Computed values

| Crystal | Symmetry | Theory | Formation energy from the elements [eV/atom] |
|---|---|---|---|
| SrPt3P | P4/nmm | r²SCAN | -0.94 |
| BaPdP | P213 | r²SCAN | -1.11 |
| RbKCuP | P21/m | r2SCAN+rVV10 | -0.41 |
| Sr4PCl5 | Immm | r2SCAN+rVV10 | -2.53 |